With PET-OMat-S (machine-learned potential), we obtain for ZnHgSTe in P3m1 (remark: without LO-TO splitting) a highest optical phonon frequency at Γ of 271 cm⁻¹.